First-principles data

With vdW-DF, we obtain for rhombohedral ScCu₃Se₃ in R-3, No. 148 an electron effective mass m* of 1.10 m_0.
With DFT (LDA), we obtain for In2PBr in P-6m2 an electron effective mass m* of 0.61 m_0.
With optB88-vdW, we obtain for tetragonal BaSrTi₂O₆ in P4mm, No. 99 (+1.5% biaxial strain in the (001) plane) (remark: doubtful: the cell isn't fully relaxed) an electron effective mass m* of 0.62 m_0.
Calculations on tetragonal Ba₂ZrTiO₆ in P4/mmm, No. 123 (at 2 GPa) with PW91 (remark: doubtful) yield an electron effective mass m* of 0.71 m_0.
Calculations on monoclinic PbSiO₄ in P2₁, No. 4 with DFT-PBE yield an electron effective mass m* of 0.67 m_0.
Calculations on tetragonal BaMgSn₂O₆ in P4/mmm, No. 123 with DFT-PBEsol yield an electron effective mass m* of 0.19 m_0.
With optB88-vdW, we obtain for tetragonal Pb₅S₂SeTe₂ in I4mm, No. 107 an electron effective mass m* of 0.95 m_0.
With DFT-PBE, we obtain for monoclinic Y₆ScGaN₈ in C2/m, No. 12 (-1% uniaxial strain along [001]) an electron effective mass m* of 0.22 m_0.
Calculations on trigonal Ba₄AlGa₃Si₄H₄ in P3m1, No. 156 with optB88-vdW yield an electron effective mass m* of 0.29 m_0.
With DFT-PBE, we obtain for NaLaZr2O6 in P4/mmm (at 12 GPa) (remark: doubtful) an electron effective mass m* of 0.60 m_0.
With DFT (LDA), we obtain for tetragonal K₃TaO₈ in I-42m, No. 121 an electron effective mass m* of 1.47 m_0.
With LAK, we obtain for a nanosheet of SnGePCl (+2.25% biaxial strain in its plane) an electron effective mass m* of 0.25 m_0.
With DFT-PBEsol, we obtain for tetragonal Li₂PbGeS₄ in I-4, No. 82 (-3% biaxial strain in the (001) plane) an electron effective mass m* of 0.82 m_0.
Calculations on orthorhombic GaAl₂N₃ in Immm, No. 71 (+1.6% uniaxial strain along [100]) with PBEsol+D3(BJ) (remark: doubtful) yield an electron effective mass m* of 0.37 m_0.
Calculations on Hf2ZrSnS8 in P-42m (at 5 GPa) with DFT-PBE yield an electron effective mass m* of 0.26 m_0.
With DFT (LDA), we obtain for monoclinic CdZn₆O₇ in C2/m, No. 12 an electron effective mass m* of 0.20 m_0.